Crystal	Case	Functional	Remark	Isotropic ⁷³Ge hyperfine constant [MHz]	⁷³Ge dipolar hyperfine constant T (A∥ = a$_{iso}$ + 2T) [MHz]
tetragonal germanium oxide	Ir-on-Ge substitution (IrGe), charge +1, spin 1, about D2h symmetry, nucleus: Ge with 6 O at 1.85 to 1.92 Å, 2.94 Å from the atom with the most spin, mean of 2 alike	PBEsol on HSE06 geometries	the isotropic part lacks core polarization	3.90	0.06